Simulation summary

PbSnCs2Br6 (P4/m) by MACE-MPA-0 (machine-learned potential) => energy relative to the composition-weighted average of CsPbBr3 and CsSnBr3 in their P4/mbm forms 2.742 meV per atom